Formula  Case  Method  Remark  Result
CCHC adsorbed on the TiSi2 (131) facet terminated by silicon and titanium (C54 structure, a axis shortest, c axis longest)  -  rev-vdW-DF2  -  closest C(ads)–Si(surf) contact 1.88 Å; closest C(ads)–Ti(surf) contact 2.11 Å; maximum C-C bond length within the adsorbate 1.44 Å; internal C-H bond length of the adsorbate 1.10 Å
CNH(ads) on Si-terminated WSi2(112), tetragonal phase  -  rev-vdW-DF2  the surface itself rearranges  closest C(ads)–Si(surf) contact 1.86 Å; closest C(ads)–W(surf) contact 2.21 Å; closest N(ads)–Si(surf) contact 1.91 Å; closest N(ads)–W(surf) contact 2.25 Å; internal C-N bond length of the adsorbate 1.44 Å; internal N-H bond length of the adsorbate 1.03 Å
adsorbed CH2 on unpassivated Si(100) with a p(2×2) buckled-dimer reconstruction  coverage 0.85 per nm², intact  r2SCAN+rVV10  -  shortest bond length between an C atom of the adsorbate and an Si atom of the surface 1.90 Å; largest-magnitude change in C-H bond length on adsorption (signed) 0.011 Å
CHNH2 adsorbed on Co/Si-terminated CoSi2(110)  -  rev-vdW-DF2  -  closest C(ads)–Si(surf) contact 1.86 Å; closest C(ads)–Co(surf) contact 2.00 Å; closest N(ads)–Co(surf) contact 2.05 Å; internal C-H bond length of the adsorbate 1.09 Å; internal C-N bond length of the adsorbate 1.41 Å; internal N-H bond length of the adsorbate 1.02 Å
ring-C6 adsorbed on Si-terminated PtSi(011) (axes b < a < c)  ring-C6: a ring of bare carbon atoms  rev-vdW-DF2  -  closest C(ads)–Si(surf) contact 1.93 Å; closest C(ads)–Pt(surf) contact 2.20 Å; maximum C-C bond length within the adsorbate 1.49 Å
c-CCHCHCHCH adsorbed on HfSi(210) with Si termination (cell axes b < c < a)  -  rev-vdW-DF2  -  closest C(ads)–Si(surf) contact 1.88 Å; closest C(ads)–Hf(surf) contact 2.38 Å; maximum C-C bond length within the adsorbate 1.44 Å; longest carbon-hydrogen bond length in the adsorbate 1.10 Å
CH3NCHCH(ads) on CoSi(100) with Co/Si termination  -  rev-vdW-DF2  -  closest C(ads)–Si(surf) contact 1.90 Å; closest C(ads)–Co(surf) contact 2.07 Å; closest N(ads)–Co(surf) contact 1.95 Å; internal C-H bond length of the adsorbate 1.10 Å; length of the C–C bond in the adsorbed state 1.45 Å; longest carbon-nitrogen bond length in the adsorbate 1.47 Å
CH2CHCHCH adsorbed on Si-terminated hexagonal MoSi2(10-11)  -  rev-vdW-DF2  -  closest C(ads)–Si(surf) contact 1.89 Å; closest C(ads)–Mo(surf) contact 2.31 Å; longest carbon-hydrogen bond length in the adsorbate 1.11 Å; maximum C-C bond length within the adsorbate 1.53 Å
CH2NCH adsorbed on Ni/Si-terminated NiSi(111)  -  rev-vdW-DF2  -  closest C(ads)–Si(surf) contact 1.96 Å; closest C(ads)–Ni(surf) contact 1.97 Å; closest N(ads)–Si(surf) contact 1.78 Å; longest carbon-hydrogen bond length in the adsorbate 1.11 Å; longest carbon-nitrogen bond length in the adsorbate 1.46 Å
HCHO/TaSi2(10-12) (Si-terminated)  -  rev-vdW-DF2  the surface itself rearranges  closest C(ads)–Si(surf) contact 1.94 Å; closest O(ads)–Ta(surf) contact 2.10 Å; internal C-H bond length of the adsorbate 1.10 Å; internal C-O bond length of the adsorbate 1.44 Å
adsorbed C2H2 on Sc–Si-terminated ScSi(010) (lattice constants ordered c < a < b)  -  rev-vdW-DF2  the program warned about an electronic state  closest C(ads)–Si(surf) contact 1.93 Å; closest C(ads)–Sc(surf) contact 2.36 Å; internal C-H bond length of the adsorbate 1.10 Å; length of the C–C bond in the adsorbed state 1.45 Å
SiCl3CH2CHCH2 adsorbed on Si-terminated IrSi(011) (axes b < a < c)  -  rev-vdW-DF2  -  closest C(ads)–Si(surf) contact 1.89 Å; closest C(ads)–Ir(surf) contact 2.21 Å; maximum C-C bond length within the adsorbate 1.54 Å; internal C-Si bond length of the adsorbate 1.87 Å; longest silicon-chlorine bond length in the adsorbate 2.06 Å
CH3CH(CH3)NCHCNC(CH3)CH3/NiSi2(111) (Si-terminated)  -  rev-vdW-DF2  -  closest C(ads)–Si(surf) contact 1.97 Å; closest N(ads)–Si(surf) contact 1.83 Å; closest C(ads)–Ni(surf) contact 2.08 Å; maximum C-C bond length within the adsorbate 1.53 Å; longest carbon-nitrogen bond length in the adsorbate 1.49 Å
C2H5 adsorbed on Si-terminated ZrSi2(021) (axes c < a < b)  -  rev-vdW-DF2  -  closest C(ads)–Si(surf) contact 1.94 Å; closest C(ads)–Zr(surf) contact 2.84 Å; closest H(ads)–Zr(surf) contact 2.26 Å; longest carbon-hydrogen bond length in the adsorbate 1.13 Å; length of the C–C bond in the adsorbed state 1.53 Å
CCN/NbSi2(10-12) (Si-terminated)  -  rev-vdW-DF2  the surface itself rearranges  closest C(ads)–Si(surf) contact 1.89 Å; closest C(ads)–Nb(surf) contact 2.26 Å; closest N(ads)–Si(surf) contact 1.81 Å; closest N(ads)–Nb(surf) contact 2.19 Å; length of the C–C bond in the adsorbed state 1.44 Å; internal C-N bond length of the adsorbate 1.35 Å
C2H5/Mo5Si3(110) (Si-terminated)  -  rev-vdW-DF2  -  closest C(ads)–Si(surf) contact 1.93 Å; internal C-H bond length of the adsorbate 1.10 Å; length of the C–C bond in the adsorbed state 1.53 Å